r2SCAN meta-GGA predicts that Zr4SnSbN2 (space group P-6m2) has an ε2^inter(0.5 eV) of 43, an ε2^inter(0.75 eV) of 45, an ε2^inter(1 eV) of 34, an ε2^inter(1.25 eV) of 30, an ε2^inter(1.5 eV) of 22 and an ε2^inter(2 eV) of 20.